## m-HfO<sub>2</sub>, Ta<sub>Hf</sub>-H<sub>i</sub> complex, charge -1, spin 1/2, about C1 symmetry, nucleus: Hf with 7 O at 2.07 to 2.25 Å, 3.49 Å from the atom with the most spin
DD-PBE0 on HSE06 geometries results
net spin on the atom (in its Voronoi cell): 0.007 electrons